bare Ru(0001), reaction Ru(tmm)(CO)3 → C7H5O3Ru* + H* (by C-H scission; Ru(tmm)(CO)3 = tricarbonyl(trimethylenemethane)ruthenium) at a full inhibitor layer of butanal (bound by butanal → C4H7O* + ½ H2; 3.8 per nm²), less one molecule per cell,, 1.57 nm² cell, gas at 10 Pa by transition-state theory on r2SCAN+rVV10 (remark: not checked against measurements; an unconfirmed saddle; the inhibitors move aside, over an unknown barrier; with estimated vibrations) => log10 of the prefactor of the reaction from the adsorbed state in s⁻¹ (250 °C) 12.5, log10 of the rate constant of the reaction from the adsorbed state in s⁻¹ (250 °C) 10.1